Calculated properties

With DFT (r2SCAN), we obtain for an O atom (bonded to 2 In, 1 Ga and 1 Zn; 2.87 Å from the defect) at interstitial H (charge -1; as a hydroxyl; nearest metals Zn at 2.4 Å, Zn at 2.5 Å, In at 2.6 Å, Zn at 3.0 Å and Ga at 3.4 Å) in amorphous-phase InGaZnO₄ (remark: such values missed their lab check; a learned potential made the glass; metals trap two of the electrons, and in HSE06 such forms are almost never as stable as charge +1) a ¹⁷O quadrupole coupling constant (C_Q) of -3.53 MHz and a quadrupolar asymmetry of 0.84.